Computed values

Task: estimate the r2SCAN-D4//ωB97X-D3(BJ) result for the gas-phase dissociation SbH2(iPr) → SbH2 + iPr (remark: not checked against measurements).
Answer: ΔE_diss(0 K) 1.86 eV

Task: estimate the PBE0-D3(BJ)//ωB97X-D3(BJ) result for the gas-phase dissociation TiMeF3 → TiMeF2 + F (remark: not checked against measurements).
Answer: ΔE_diss(0 K) 5.90 eV